Simulation summary

When the aqueous reaction Si(NH$_2$)$_3$-NHSiF$_3$ + HF + H$_3$O⁺ (Si–N cleavage, silicon nitride cluster model) (associative reaction path, 1 M etchant as a preformed complex, 3 added explicit waters) is calculated with ωB97M-V/C-PCM//B3LYP-D4 (remark: this method missed its lab check; in ωB97M-V/SMD it lies below a neighboring minimum, so is no barrier from that side), the ΔG‡ of TS2 (2 H transfers) measured from the separated reactants at 25 °C is -34.2 kJ/mol.

When the reaction Si-H* + Hf(NMe2)4 → Si-Hf(NMe2)3* + HNMe2 (ligand exchange on a hydrogen-ended surface) on Si$_{0.5}$Ge$_{0.5}$(100)-(2×1):H surface (one H per dimer atom) (in-plane supercell area 1.22 nm²) is calculated with transition-state theory on HSE06-D3(BJ)//r2SCAN+rVV10 (remark: not checked against measurements; a lower path may exist; one random arrangement of the alloy), the log k (base 10, s⁻¹) referenced to the adsorbed state, T = 100 °C is 6.1, the log k (base 10, s⁻¹) referenced to the adsorbed state, T = 200 °C is 7.5, the log k (base 10, s⁻¹) referenced to the adsorbed state, T = 300 °C is 8.5 and the log k (base 10, s⁻¹) referenced to the adsorbed state, T = 400 °C is 9.1.

When an Au-on-Si substitution in α-quartz SiO$_2$ is calculated with HSE06 (remark: this charge state isn't settled), the d$_{NN}$(Au–O) at q = -2 is 1.97 Å, the Au displacement from the ideal lattice site, charge state -2 is 0.81 Å, the d$_{NN}$(Au–O) at q = -3 is 2.01 Å, the Au displacement from the ideal lattice site, charge state -3 is 0.74 Å, the d$_{NN}$(Au–O) at q = -5 is 2.14 Å and the Au displacement from the ideal lattice site, charge state -5 is 0.85 Å.

When gaseous SnMe(OMe) (name: methoxo(methyl)tin) is calculated with binary-encounter-Bethe (BEB) theory on Hartree-Fock orbitals with an ωB97M-V threshold (remark: not checked against measurements), the Maxwellian electron-impact ionization rate coefficient at T$_e$ = 2 eV is 5.4e-16 m³/s, the Maxwellian electron-impact ionization rate coefficient at T$_e$ = 3 eV is 3.4e-15 m³/s, the Maxwellian electron-impact ionization rate coefficient at T$_e$ = 5 eV is 1.9e-14 m³/s and the Maxwellian electron-impact ionization rate coefficient at T$_e$ = 10 eV is 8.7e-14 m³/s.

When a 5-layer stack of WS2 in AbA BcB AbA BaB CbC stacking (atomic planes listed from the bottom, A/B/C for anions and a/b/c for cations) is calculated with HSE06 on r2SCAN+rVV10 geometries (remark: not checked against measurements), the theoretical band gap E$_g$ is 1.7 eV.

We ran rev-vdW-DF2 on CH$_3$Br(a) → CH$_3$(a) + Br(a) on the Si-terminated (10$\bar{1}$2) face of NbSi$_2$ (remark: not checked against measurements) and found that its energy of reaction with all species adsorbed separately is -1.92 eV.

When one H substituting for O in amorphous Ga$_2$O$_3$ (q = +1, d(H–Ga) = 1.74 Å, 1.77 Å, d$_{min}$(H···O) = 2.49 Å) is calculated with r2SCAN (remark: a learned potential made the glass; this method's wavenumbers just missed their lab check), the frequency of the highest harmonic H mode is 1552 cm^-1 and the Q$_B$(H) is -0.49 e.

When H_i near the SiO$_2$/4H-SiC interface, polar (0001) and (000-1) faces (2.4 Å into the 4H-SiC from interface 2, the C face, (000-1), of 4H-SiC against SiO2, bonded to 1 C + 1 Si at charge +1, bonded to 1 C at charge -1) is calculated with HSE06 (remark: one site in one model), the total spin magnetization in charge state -1 is 0.00 μ_B, the distance from the H atom to its nearest bonded neighbor, C, in the -1 charge state is 1.082 Å and the q$_{IAO}$(H), charge state -1 is 0.18 e.

When a Zn atom (neighbours O at 1.87, 1.96 and 1.99 Å; nearest metal Zn at 2.73 Å; 4.22 Å from the defect) at an O vacancy holding one H (charge 0; as H on metal; the missing O was bonded to 1 Ga and 2 Zn; nearest metals Ga at 1.8 Å, Zn at 2.1 Å, Zn at 2.7 Å, Zn at 2.8 Å and Zn at 3.7 Å) in a-In–Ga–Zn–O with cation ratio In:Ga:Zn = 1:1:2 is calculated with r2SCAN (remark: a learned potential made the glass; it may ionize in a larger cell; this form is never the stable one in HSE06), the s-projected atomic spin population (PAW sphere) is 0.025 electrons, the on-site p spin magnetisation within the PAW radius is 0.028 electrons and the net spin of d character in the atom's projector augmented-wave sphere is 0.014 electrons.

When the gas-phase dissociation GeH3Ph → GeH2Ph + H is calculated with ωB97M-V//ωB97X-D3(BJ) (remark: not checked against measurements), the BDE at 0 K is 3.49 eV.

When Co on Zn's site in wurtzite ZnO (space group P63mc) (with the pure elements as reservoirs) is calculated with rev-vdW-DF2 with HSE06 band edges (remark: not checked against measurements), the E$_{form}$ (E$_F$ at midgap) is 1.38 eV and the most stable charge state with the Fermi level at midgap is 1 e.

When the reactant complex of the gas-phase reaction NH3 + Si(O)(OSiH3)2 → Si(OH)(NH2)(OSiH3)2 (singlet; second reactant: a molecular model of a silanone, which is an Si=O; surface modeled: silica) is calculated with ωB97M-V//ωB97X-D3(BJ) (remark: not checked against measurements), the relative enthalpy at 298 K (vs. separated reactants) is -135.1 kJ/mol.

When interstitial H in amorphous In-Ga-Zn oxide (In:Ga:Zn = 2:1:3) (mean over samples) is calculated with HSE06 (relaxed in HSE06) (remark: a learned potential made the glass; the activation energy is too high, to judge by measurements), the macroscopic migration barrier, highest saddle on the easiest long-range path minus deepest-site energy, q = +1 is 1.37 eV.

We ran HSE06 (partly with r2SCAN force constants) + T-matrix on the K interstitial in c-Si (q = +1) (remark: not checked against measurements) and found that its phonon-scattering resonance frequency f$_{res}$ is 7.5 THz.

We ran RPBE on Al substituting for Ru at the metastable form of the coincidence interface of RuAl(110) with O-terminated α-quartz SiO2(0001) (1 antisite/1.26 nm², 10:6 surface-cell match, twist angle 0°, strain in SiO$_2$ of 1.1% and -1%) (remark: not checked against measurements; an idealized interface, with no sites tried inside the SiO2; the partner has distorted; the clean interface may be only metastable; the host has moments that may be an artifact; the interface was relaxed in a higher electronic state) and found that its segregation energy at the most stable site, relative to a substitutional site in bulk RuAl (negative = favorable segregation) is -3.02 eV.

When the Ta interstitial in β-Si$_3$N$_4$ (global-minimum configuration found for each charge state) is calculated with HSE06 (remark: the supercell may bias an open shell's anisotropy; not checked against measurements), the hydrostatic strain-induced shift in formation energy for charge state q = +1 at ΔV/V = -1.5%, with E$_F$ at the valence band maximum is 90 meV, the hydrostatic strain-induced shift in formation energy for charge state q = +1 at ΔV/V = +1.5%, with E$_F$ at the valence band maximum is -85 meV, the change in defect formation energy at -2% biaxial strain in the (001) plane for charge state +1, with the Fermi level at the VBM is 89 meV, the change in defect formation energy at +2% biaxial strain in the (001) plane for charge state +1, with the Fermi level at the VBM is -34 meV, the change in defect formation energy at -1% strain under uniaxial stress along [100] for charge state +1, most favorable orientation, Fermi level at the VBM is -14 meV and the change in defect formation energy at +1% strain under uniaxial stress along [100] for charge state +1, most favorable orientation, Fermi level at the VBM is -48 meV.

When a pair made of a C vacancy and a Si vacancy in 3C-SiC (3C polytype, charge -1, spin 1/2, about Cs symmetry, nucleus: C with 4 Si at 1.88 to 1.91 Å, 2.94 Å from the atom with the most spin) is calculated with r2SCAN on HSE06 geometries, the spin-up minus spin-down electron count in the atom's Voronoi cell is 0.032 electrons.

When the reaction CCCC* → CCC* + C* on the Si-terminated tetragonal WSi$_2$(112) surface is calculated with optB88-vdW//rev-vdW-DF2 (remark: not checked against measurements; the surface itself rearranges), the energy of reaction with all species adsorbed separately is 0.14 eV.

We ran scalar-relativistic MP2 on a pair of neutral O and In atoms in vacuum (state: lowest found, energy reference: free atoms) (remark: not checked against measurements) and found that its E$_{int}$ at R = 0.2 Å is 7386.5 eV, its E$_{int}$ at R = 0.25 Å is 4566.3 eV, its E$_{int}$ at R = 0.3 Å is 2986.3 eV, its E$_{int}$ at R = 0.35 Å is 2061.0 eV, its E$_{int}$ at R = 0.4 Å is 1483.6 eV and its E$_{int}$ at R = 0.45 Å is 1088.2 eV.

When polar orthorhombic (Pca21) Hf0.5Zr0.5O2 with Y on 6.25% of the cation sites and Ta on 6.25% of the cation sites (stress-free, one quasi-random Hf14Zr14Y2Ta2O64 cell, uniform polarization reversal with oxygen crossing the cation planes, through Pbcm) is calculated with HSE06 on r2SCAN+rVV10 geometries (remark: not checked against measurements), the activation barrier for ferroelectric switching is 175.3 meV per formula unit.

When MoBr$_2$ (space group Cmce) is calculated with RPBE//rev-vdW-DF2 (remark: not checked against measurements), the formation enthalpy (from solid Mo and Br₂ gas) is -0.7 eV per atom.

We ran CCSD(T)//ωB97X-D3(BJ) on the gas-phase EI fragmentation HfCl$_3$(NH$_2$) + e⁻ → [HfCl$_2$(NH$_2$)]⁺ + Cl + 2e⁻ (remark: not checked against measurements) and found that its 0 K thermochemical threshold energy is 12.37 eV.

We ran binary-encounter-Bethe (BEB) theory on Hartree-Fock orbitals with an ωB97M-V threshold on gaseous Si(vinyl)F (name: fluoro(vinyl)silicon) (remark: not checked against measurements) and found that its total electron-impact ionization cross section at 10 eV is 0.197 Å², its total electron-impact ionization cross section at 12 eV is 0.749 Å², its total electron-impact ionization cross section at 15 eV is 1.72 Å², its total electron-impact ionization cross section at 20 eV is 3.38 Å², its total electron-impact ionization cross section at 30 eV is 6.04 Å² and its total electron-impact ionization cross section at 50 eV is 8.21 Å².

When Au3Zn (space group Cmce) (r2SCAN structure, axes c < b < a) is calculated with r2SCAN + SOC, the ρλ along the a axis at constant λ is 24.3 ×10⁻¹⁶ Ω m², the b-axis ρ₀λ figure of merit in the constant-mean-free-path approximation is 18.3 ×10⁻¹⁶ Ω m², the ρλ along the c axis at constant λ is 19.4 ×10⁻¹⁶ Ω m² and the resistivity × mean free path (constant MFP, based on direction-averaged conductivity) is 20.4 ×10⁻¹⁶ Ω m².

We ran B2GP-PLYP-D3(BJ)//ωB97X-D3(BJ) on the formation of the CoF⁺/OH⁻ ion pair in electron collisions with free CoF(OH) molecules (remark: not checked against measurements; an electronic state is unsure) and found that its 0 K thermochemical threshold energy is 11.14 eV.

When the antiphase boundary with (110) as its boundary plane in GaSb (space group F$\bar{4}$3m) (compressed by 3% perpendicular to the plane, with the work term for that constant stress included, periodic images 30 Å apart) is calculated with TASK on r2SCAN geometries (remark: not checked against measurements), the theoretical BGN is 0.169 eV, the valence band edge shift with respect to the perfect crystal is 0.151 eV and the ΔE$_c$ relative to the perfect crystal (positive = higher in energy) is -0.018 eV.

When the reaction MoO2Cl2 → MoO2Cl2* (between the inhibitors) at a full inhibitor layer of aniline (bound by aniline → C6H6N* + ½ H2; 4.5 per nm²) on bare (100) face of TiN (surface cell area 1.78 nm², p = 10 Pa) is calculated with transition-state theory on optB88-vdW//r2SCAN+rVV10 (remark: not checked against measurements; from a constrained structure, not a true saddle; its electronic state is in doubt; the top may be a constrained point on the way into the layer; with estimated vibrations), the log10 of net reaction events per site per second at 250 °C, disregarding competing reactions is -8.4, the log10 of net reaction events per site per second at 400 °C, disregarding competing reactions is -6.6 and the log10 of net reaction events per site per second at 550 °C, disregarding competing reactions is -5.4.

When the gas-phase dissociative ionization e⁻ + Si2H3 → SiHSiH⁺ + H + 2 e⁻ (parent molecule: disilenyl radical) is calculated with B2GP-PLYP-D3(BJ)//ωB97X-D3(BJ) (remark: not checked against measurements), the 0 K thermochemical threshold energy is 10.17 eV.

When zinc blende GaN with Gd on 16.7% of the cation sites (stress-free, one quasi-random Ga40Gd8N48 cell) is calculated with r2SCAN (remark: not checked against measurements), the a is 4.634 Å.

We ran B2GP-PLYP-D3(BJ)//ωB97X-D3(BJ) on the gas-phase dissociative electron attachment e⁻ + BCl2(NEt2) → BCl2 + NEt2⁻ (remark: not checked against measurements) and found that its 0 K thermochemical threshold energy is 4.68 eV.

When the reaction SiH3CH3(g) → SiH2CH3* + H* (dissociative adsorption) at the two atoms of one dimer (bare Ge and bare Ge) on otherwise H-terminated Ge(001)-(2×1) (in-plane supercell area 2.56 nm²) is calculated with transition-state theory on HSE06-D3(BJ)//r2SCAN+rVV10 with a ωB97M-V cluster correction (remark: r2SCAN+rVV10 missed its lab check on barriers), the common logarithm of the barrier-crossing frequency per free site, in s⁻¹, from the gas at 1 Torr and 300 °C is -1.0, the common logarithm of the barrier-crossing frequency per free site, in s⁻¹, from the gas at 1 Torr and 400 °C is -0.5, the common logarithm of the barrier-crossing frequency per free site, in s⁻¹, from the gas at 1 Torr and 500 °C is -0.2, the log k (base 10, s⁻¹) referenced to the adsorbed state, T = 300 °C is 5.2, the log k (base 10, s⁻¹) referenced to the adsorbed state, T = 400 °C is 6.2 and the log k (base 10, s⁻¹) referenced to the adsorbed state, T = 500 °C is 7.1.

We ran r2SCAN+rVV10 on the reaction [C4H12NSi]H* + Hf(NMe2)4 → [C4H12NSi]Hf(NMe2)3* + HNMe2 (Hf(NMe2)4 = tetrakis(dimethylamido)hafnium) at a full inhibitor layer of bis(dimethylamino)dimethylsilane (bound by SiMe2(NMe2)2 + 2 H* → SiC4H13N* + C2H7N; 2.0 per nm²), less one molecule per cell, on amorphous WO3 with 4.1 OH per nm² (a model of tungsten's native oxide) (1.46 nm² cell) (remark: one patch of a glass that a learned potential made) and found that its transition-state H-N distance of the reacting pairs, shorter of the two is 1.04 Å, its larger reactive H-N separation at the transition state is 1.89 Å, its transition-state Hf-N distance of the reacting pairs, shorter of the two is 2.25 Å and its larger reactive Hf-N separation at the transition state is 3.55 Å.